Calculated properties

crystal; space group; functional; calculated smallest direct gap [eV]
InGaSe2I2; Cm; TASK; 2.083